First-principles data

cubic Ti1 W1 (#227) was studied in r²SCAN, where its calculated bandgap energy equals 0.00 eV.

Within r²SCAN, chalcopyrite copper indium sulfide is found to have a mass per unit volume of 4.75 g/cm^3, a signed distance to the hull of all other phases (positive above) of -43 meV atom⁻¹ and a cohesive energy of 3.68 eV atom⁻¹. Experiment gives it a density of 4.75 g/cm³ (chalcopyrite).

Within r²SCAN, trigonal Co6 H1 (#162) is found to have a calculated bandgap energy of 0.00 eV.

orthorhombic Cd2 Mg1 S1 Se2 (#36) was studied in TASK, where its calculated smallest vertical gap minus fundamental gap at the TASK level equals 0.00 eV.

The (131) surface plane of orthorhombic Li2 Mg10 Sr1 (#69) was studied in r²SCAN, where its surface energy equals 0.73 J m⁻².

Within r2SCAN+U+rVV10, Fe2WO6 (P42/mnm) is found to have a highest magnetic moment on any atom of 3.98 μB, a net magnetization of 0.00 T and an E(lowest non-FM order) − E(FM) of -100 meV per magnetic atom.

trigonal C3 Hf2 Ta1 (#164) was studied in r²SCAN, where its mass per unit volume equals 13.27 g/cm^3, its signed distance to the hull of all other phases (positive above) equals 3 meV atom⁻¹, its cohesive energy equals 8.24 eV atom⁻¹ and its density of states at the Fermi level equals 0.21 per eV per atom.

NaAlTe2 (I-42d) was studied in HSE06, where its calculated bandgap energy equals 3.13 eV.

A neutral vacancy on the C sublattice in MAX-phase niobium germanium carbide (C-rich) was studied in r²SCAN, where its E_f equals 2.23 eV.

Within r²SCAN, stannite CZGSe (#121) (remark: 38% if the elements aren't told apart) is found to have a percentage of total facet area from the dominant form in the equilibrium morphology of 33 %.

Within r²SCAN, the (01-2) surface plane of triclinic Mn1 Mo3 Nb8 O32 (#1) is found to have a surface energy of 0.50 J m⁻².

orthorhombic Cs12 F28 Ir3 Rh1 (#71) was studied in r²SCAN (remark: the magnetic order is undecided), where its highest magnetic moment on any atom equals 0.54 μB, its net magnetization equals 0.05 T and its E(lowest non-FM order) − E(FM) equals 0.0 meV per magnetic atom.

Within r2SCAN+rVV10, a He interstitial in rhombohedral As1 Cu1 Ge1 Te1 (#160) is found to have a binding energy (BE) of one additional He atom of -0.67 eV, a volume change on inserting one He atom of 4.8 Å^3 and a net spin moment change of the simulation cell after inserting one helium atom of 0.00 μB.

The (103) surface of CeAg2Si2 (I4/mmm) was studied in r²SCAN, where its surface energy equals 1.17 J m⁻².

An O interstitial in hexagonal C1 Ga1 V2 (#194) was studied in revTPSS, where its binding energy (BE) of one additional O atom equals 1.66 eV, its volume change on inserting one O atom equals 7.1 Å^3 and its net spin moment change of the simulation cell after inserting one oxygen atom equals 0.00 μB.

Within r2SCAN+rVV10, the (013) surface of SrPd2Bi2 (P21/m) is found to have a surface energy of 0.82 J m⁻².